Simulation summary

r2SCAN+rVV10 run on T-phase (P4mm) bulk PbTiO3, at -1% biaxial strain in its (001) plane (remark: not checked against measurements) finished: edge a of its 5-atom cell = 3.840 Å, edge b of its 5-atom cell = 3.840 Å, edge c of its 5-atom cell = 4.298 Å